Simulation summary

gaseous CuH2, name: copper dihydride / ωB97M-V//ωB97X-D3(BJ) / copper 3d content of the orbital containing the added electron in the relaxed negative ion: 61 % / copper 4s content of the orbital containing the added electron in the relaxed negative ion: 32 % / hydrogen 1s content of the orbital containing the added electron in the relaxed negative ion: 7 % / r.m.s. radius of the attached electron's orbital in the geometry-optimised anion: 1.3 Å